amorphous Al2O3 with 7.2 F per nm², surface F atom (bonded to Al, and to Al of the adsorbate; 0.6 Å below the adsorbate-free surface's top heavy atom; one of 2 alike) beside reacted AlMe3 (split into C2H6Al (on F) and CH3 (on Al)), coverage 0.90 per nm² by r2SCAN ΔSCF on r2SCAN+rVV10 geometries (remark: its lab check passed, but had no case like this; one small patch, and a learned potential made the glass; the surface is metastable, as it has a lower form; other products may be lower) -> fluorine 1s ionisation energy referred to the adsorbate-free surface's vacuum level after calibration against a single measured line 693.72 eV
CH3-terminated amorphous SiO2 (4.1 Si-CH3 nm⁻²), F atom (in CHF2; bonded to C; one of 2 alike) of reacted CF2 (turned into CHF2 (with H from the slab, on C)), surface coverage 0.69 nm⁻² by HSE06 ΔSCF on r2SCAN+rVV10 geometries (remark: its lab check passed, but had no case like this; one small patch, and a learned potential made the glass; other products may be lower) -> fluorine 1s ionisation energy referred to the adsorbate-free surface's vacuum level after calibration against a single measured line 691.88 eV
hydroxylated monoclinic HfO2(-111), with 2.3 terminal OH and 2.3 bridging OH per nm², F atom (bonded to Cl) of intact adsorbed ClF3, coverage 0.76 per nm² by PBEsol ΔSCF on r2SCAN+rVV10 geometries (remark: its lab check passed, but had no case like this; partly dissociated, with a bond stretched by over 18%; at best metastable, as a reacted form is lower; less sure, as electrons probably drifted into a level that the hole pulls down) -> fluorine 1s ionisation energy referred to the adsorbate-free surface's vacuum level after calibration against a single measured line 689.17 eV
bare a-InGaZnO4 surface, F atom (bonded to Ga of the surface; F-surface Ga 1.86 Å) of reacted NF3 (split into NO (with O from the slab, on O), F (on In and Zn) and 2 × F (on Ga)), surface coverage 0.86 nm⁻² by PBEsol ΔSCF on r2SCAN+rVV10 geometries (remark: its lab check passed, but had no case like this; one small patch, and a learned potential made the glass; other products may be lower) -> fluorine 1s ionisation energy referred to the adsorbate-free surface's vacuum level after calibration against a single measured line 690.08 eV
Ru(0001), with a quarter layer of O in hcp hollows (2×2), F atom (bonded to 2 Ru of the surface) of reacted SF6 (split into F3S (with no bond to the surface) and 3 × F (on Ru)), coverage 0.99 per nm² by PBEsol ΔSCF on r2SCAN+rVV10 geometries (remark: its lab check passed, but had no case like this; other products may be lower) -> F 1s BE (vs. E_F, one-point calibration to experiment) 683.06 eV
adsorbate-free Mo(110), F atom (bonded to C; F-C 1.38 Å; one of 3 alike) of intact adsorbed hexafluoroacetylacetone (enol), surface coverage 0.89 nm⁻² by RPBE ΔSCF on r2SCAN+rVV10 geometries (remark: its lab check passed, but had no case like this) -> F 1s BE (vs. E_F, one-point calibration to experiment) 687.43 eV
hydrogen-passivated Si(100)-2×1 surface with a single H on every dimer atom, F atom (in CHF2; bonded to C; one of 2 alike) of reacted CF2 (turned into CHF2 (with H from the slab, on Si)), surface coverage 0.85 nm⁻² by HSE06 ΔSCF on r2SCAN+rVV10 geometries (remark: other products may be lower) -> fluorine 1s ionisation energy referred to the adsorbate-free surface's vacuum level after calibration against a single measured line 691.23 eV
clean Ge(100)-p(2×2) surface with asymmetric dimers, F atom (bonded to Ge of the surface) of reacted NF3 (split into F2N (on Ge) and F (on Ge)), surface coverage 0.78 nm⁻² by HSE06 ΔSCF on r2SCAN+rVV10 geometries (remark: other products may be lower) -> fluorine 1s ionisation energy referred to the adsorbate-free surface's vacuum level after calibration against a single measured line 688.79 eV